First-principles data

We ran r2SCAN on ordered Mg0.5Hg0.5Se [P-4m2] (under biaxial strain of +3.6% in the (001) plane) (remark: without LO-TO splitting) and found that its ω_max(Γ) is 275 cm⁻¹.